Computed values

ordered Ga0.75Al0.25P (space group #215), chromium dopant on a gallium site (Cr_Ga), alloy with an ordered atomic arrangement; r2SCAN meta-GGA; local moment on the Cr atom (charge -1, in its PAW sphere): 3.14 μB; local moment on the Cr atom (charge -2, in its PAW sphere): 3.43 μB
bare Mo(110), C atom (bonded to 3 H and C) of intact adsorbed Si(nPr)(OMe)3, coverage 0.65 per nm²; r2SCAN+rVV10 (remark: at best metastable, as a reacted form is lower); bond length C-H: 1.09 Å; bond length C-C: 1.52 Å; height above the adsorbate-free surface's top heavy atom: 6.9 Å